amorphous InGaZnO4 of low density (4.75 g/cm³), O atom (bonded to 3 In at 2.02 to 2.13 Å), defect-free, quenched sample 2
functional: LAK on r²SCAN geometries
remark: such values missed their lab check; a learned potential made the glass
¹⁷O C_Q: 5.38 MHz